Calculated properties

PBEsol predicts that ordered Hf0.5Ti0.5O2 [P21/m] has a volume of 11 Å3/atom.
PBEsol predicts that RbLuTe2 [P63/mmc] (remark: without LO-TO splitting) has a highest optical phonon frequency at Γ of 156 cm^-1.
r2SCAN gives Rb2PdS2 [Immm] (+1% uniaxial strain along [100]) an elastic strain energy of 0.754 meV atom⁻¹ and a uniaxial stress σ (positive in tension) of 0.911 GPa.
r²SCAN+D3(BJ) gives TiTeSe2S2 [P-1] (same cell size and shape as HfTeSe2S2) a lowest zone-center optical phonon frequency (negative if imaginary) of -84.23 cm^-1.
BEEF-vdW gives Sc2ZnAl [Pmma] a calculated E_g of 0.0 eV.
PBEsol predicts that LaCu2Al3 [P6/mmm] has a bulk modulus B of 99 GPa.
LDA (VWN) gives Mn6Zn2CN [Fm-3m] a calculated E_g of 0.0 eV.
r2SCAN gives SrCu2GeP [I4mm] (on the lattice of SrPd2GeP) a basal-plane resistivity due to electron-phonon scattering at 300 K of 29.71 μΩ·cm, a phonon-limited resistivity along the c axis at 300 K of 29.81 μΩ·cm, an electron-phonon coupling strength λ of 0.466 and an average distance an electron travels between collisions at 300 K of 7.050 nm.
HISS predicts that ScZrCoZn [P4mm] has a volume of 18 Å3/atom.
HSE06 predicts that CsYIn2I4Br2 [P1] has a calculated E_g of 3.0 eV.
WC predicts that BaSr2FeO5 [Immm] (remark: doubtful: the k-mesh, or the interpolation on it, may be too coarse) has a net magnetization of 0.3 μ_B/atom.
PBEsol gives Ba2SrNa [Pmmm] (on the lattice of Ba2SrCa) a mean NN distance of 4.047 Å and an average distance from the Na site to its 8 nearest neighbors of 4.050 Å.
HSE06 predicts that Hf2LiIn [P4/mmm] has a D(E) averaged from about 0.2 eV below to about 0.2 eV above E_F of 0.369 states/eV per atom, an average Fermi velocity of 3.678 10⁵ m/s, a G_Hill of 42.78 GPa, an isotropic Young's modulus in the Voigt–Reuss–Hill (VRH) scheme of 110.7 GPa, an elastic modulus C11 of 119.9 GPa and an elastic modulus C12 of 65.94 GPa.
r2SCAN predicts that Na2GeBr2Cl2 [Cmmm] (uniaxial strain ∥ [010]: +3%, transverse dimensions constant) has a calculated E_g of 3.2 eV.
r2SCAN predicts that NaAgCdPbO4 [I-4] has a unit cell dimension a of 4.995 Å, a c of 10.76 Å, a crystal density of 6.364 g/cm³ and a mean NN distance of 2.154 Å.
PBEsol+DMFT gives Pt8NiPd [P4/m] (-0.8% biaxial strain in the (001) plane) a largest long-lived d-shell local moment in the paramagnetic state of 0.513 μ_B, an instantaneous d-shell moment (maximum over sites) of 1.056 μ_B and a quasiparticle mass renormalization of 1.208.